{"formula": "α-cristobalite SiO2(101) with single silanols (one OH per surface Si) at 4.9 per nm²", "case": "reaction O-Mg(EtCp)* + O3 → O-Mg(EtCpO3)* (oxidant's insertion; following O-H* + Mg(EtCp)2 → O-Mg(EtCp)* + EtCpH; the grafted Mg is bonded to one O and one OH of the surface), slab model with a 1.63 nm² lateral cell", "xc": "transition-state theory on r2SCAN+rVV10", "remark": "not checked against measurements; one determinant describes ozone poorly", "log₁₀ of the first-order rate constant for reaction from the adsorbed state, in s⁻¹, at 300 °C": 8.0, "log₁₀ of the first-order rate constant for reaction from the adsorbed state, in s⁻¹, at 400 °C": 8.5}
{"formula": "Mo3Si", "sg": "Pm-3n", "case": "Ti dopant on a Si site", "xc": "DFT-r2SCAN", "remark": "not checked against measurements", "dissolution energy of Ti with elemental bulk Ti and Si as reference states [eV]": 1.25}
{"formula": "reaction Ni(tmeda)Cl2* + SiH3* → Ni(tmeda)Cl* + SiH3Cl* on Ni/Si-terminated NiSi(010) (axes b < a < c)", "case": "tmeda: tetramethylethylenediamine", "xc": "harmonic transition-state theory on r2SCAN+rVV10//rev-vdW-DF2", "remark": "the same calculation in rev-vdW-DF2 missed its lab check on barriers; the path may rise further; only an estimate, as no saddle converged", "base-10 logarithm of the per-site reverse rate constant in s⁻¹ at 300 °C and unit coverages": 7.3}
{"formula": "InGaZnO4 (R3m) with Br on 6.25% of the O sites (3.1×10²¹ cm⁻³)", "case": "crystal with Ga and Zn in separate layers, periodic array of neutral dopants, site beside 1 Ga and 3 Zn, at the undoped r2SCAN lattice, site symmetry 3m, no spin-orbit coupling", "xc": "DFT-r2SCAN", "remark": "the same calculation in HSE06 missed its lab check; the structure may be peculiar to so small a cell", "conductivity effective mass along c (pristine host, rigid-band model, same electron density) [m_e]": 1.01, "optical effective mass normal to c of the undoped host at the same electron density in the rigid-band approximation [m_e]": 0.561}
{"formula": "Ta solutes at the coherent Σ3 (112) twin, tilt axis [1-10], in bcc W", "case": "W-site substitution, solute areal density 1.36 nm⁻²", "xc": "r2SCAN + Landauer transport", "remark": "this method missed its lab check on pure metals' clean boundaries; the solute hardly binds there; the solute's site lies off the boundary plane; may not be converged", "added area-specific resistance vs. the undoped boundary [fΩ m²]": 0.035, "specific resistance [fΩ m²]": 1.03, "average electron reflection coefficient [%]": 46.3, "Landauer conductance per unit area [×10¹⁵ S/m²]": 0.4498}
{"formula": "Pt(MeCp)Me3 adsorbed on bare GaAs(110)", "case": "molecularly adsorbed at 0.74 per nm²", "xc": "RPBE-D3//r2SCAN+rVV10", "remark": "the same calculation in r2SCAN+rVV10 missed its lab check; partly dissociated, with a bond stretched by over 18%", "energy of adsorption, negative when adsorption is favorable [eV]": -1.06}
{"formula": "Si-I", "case": "complex of interstitial Ni and a substitutional Al impurity, spin magnetic moments of 1 and 0 μB in charge states 0 and -1, respectively", "xc": "DD-r2SCAN", "remark": "other motions may carry the capture; such barriers missed their lab check, and real ones can be far lower", "Marcus barrier height for electron trapping at the defect with charge 0 [eV]": 0.40}
{"formula": "the reaction Si3H8* → SiH3SiHSiH3* + H* on Sc/Si-terminated ScSi(010) (axes c < a < b)", "xc": "rev-vdW-DF2", "remark": "it probably has a faster way to split", "r(Si···H) of the scissile bond in the transition structure [angstrom]": 2.05, "ν‡ (magnitude of the imaginary frequency, fixed slab) [cm-1]": 429, "net Bader charge of the adsorbate at the transition state [e]": -1.26, "zero-point energy correction to the forward activation energy [eV]": -0.04}
{"formula": "amorphous phase of In-Ga-Zn-O with 2:3:1 cation stoichiometry", "case": "In atom (neighbours O at 2.03, 2.09 and 2.10 Å; H at 1.72 Å; nearest metal In at 3.16 Å; 1.72 Å from the defect) at an O vacancy holding two H (charge 0; as two H on metals; the missing O was bonded to 2 In and 1 Ga; nearest metals Ga at 1.8 Å, In at 2.1 Å, In at 2.5 Å, Ga at 3.0 Å and Zn at 3.0 Å)", "xc": "LAK on r2SCAN geometries", "remark": "such values missed their lab check, which had only other elements; a learned potential made the glass", "QCC C_Q for In-115 [MHz]": -300, "quadrupolar asymmetry": 0.53}
{"formula": "TiN(111) with a full layer of F in place of the next N layer, with adsorbed PH3", "case": "molecularly adsorbed at 1.08 per nm²", "xc": "rev-vdW-DF2", "remark": "not checked against measurements; an idealized termination", "energy of adsorption, negative when adsorption is favorable [eV]": -0.15}
{"formula": "amorphous phase of In-Ga-Zn-O with 1:1:2 cation stoichiometry", "case": "H atom (neighbours Ga at 1.66 Å (which has 4 O), Zn at 1.78 Å (4 O); nearest O at 2.37 and 2.40 Å) at interstitial H (charge -1; as H on metal; nearest metals Ga at 1.7 Å, Zn at 1.8 Å, Zn at 2.3 Å, Ga at 2.4 Å and Ga at 3.5 Å)", "xc": "DFT-r2SCAN", "remark": "such values missed their lab check, which had only other elements; a learned potential made the glass; usually not the lowest form at this charge", "²H quadrupole coupling constant C_Q [MHz]": 0.046, "quadrupolar asymmetry": 0.24}
{"formula": "bare Co(0001)", "case": "surface Co atom (bonded to 9 Co, and to Al of the adsorbate; level with the adsorbate-free surface's top heavy atom; one of 3 alike) beside the adsorbed product of the step AlMe3 → AlMe2* + Me*, coverage 1.19 per nm²", "xc": "r2SCAN ΔSCF on r2SCAN+rVV10 geometries", "remark": "its lab check passed, but had no case like this; its calibration, in a metal, may not carry over; the product may have lower forms; about the mean of a spin-split line", "binding energy of the Co 2p3/2 photoemission line (zero at the Fermi level, calibrated using one measured line) [eV]": 778.35}
{"formula": "amorphous phase of In-Ga-Zn-O with 2:1:3 cation stoichiometry", "case": "O atom (bonded to 1 In, 1 Ga and 2 Zn; 2.84 Å from the defect) at an O vacancy (charge 0; the missing O was bonded to 3 In and 1 Zn; nearest metals In at 1.9 Å, Zn at 2.3 Å, In at 2.4 Å, In at 2.5 Å and Zn at 2.8 Å)", "xc": "DFT-r2SCAN", "remark": "not checked against measurements; a learned potential made the glass; it may ionize in a larger cell; with the core hole its sign may differ", "initial-state chemical shift of the O 1s binding energy from its mean in the defect-free film [eV]": 0.45, "initial-state oxygen 1s core-electron binding energy minus that of the same atom without the defect [eV]": 0.01}
{"formula": "an extra Mo atom in amorphous Na2Si2O5", "case": "charge +2, mean over cells", "xc": "r2SCAN+rVV10 on r2SCAN geometries", "remark": "not checked against measurements; a learned potential made the glass; a lower path may be missing", "overall barrier to travel 10 Å from the most stable position [eV]": 2.36}
{"formula": "a shorted capacitor of polar (Pca21) Hf0.5Zr0.5O2 (001) between W(110) electrodes", "case": "8 cation planes thick, ordered alloy, bcc W strained to fit the film, abrupt single-domain model, polarization counted from cubic fluorite, with Ru in place of the metal of the electrode's first plane at its top interface, polarized toward the top interface, planes counted from the interface that the polarization points away from", "xc": "r2SCAN+rVV10", "remark": "not checked against measurements; an electrode reconstructed", "mean net Bader charge on the cations of cation layer 1 [e]": 2.46, "mean net Bader charge on the cations of cation layer 2 [e]": 2.67, "mean net Bader charge on the cations of cation layer 3 [e]": 2.67, "mean net Bader charge on the cations of cation layer 4 [e]": 2.67, "mean net Bader charge on the cations of cation layer 5 [e]": 2.67, "mean net Bader charge on the cations of cation layer 6 [e]": 2.67}
{"formula": "AlEt3 adsorbed on bare bixbyite Y2O3(111)", "case": "molecularly adsorbed at 0.52 per nm²", "xc": "ωB97M-V//r2SCAN+rVV10", "remark": "not checked against measurements; counts from the monomer, though the vapour can be largely dimers", "energy of adsorption, negative when adsorption is favorable [eV]": -3.36}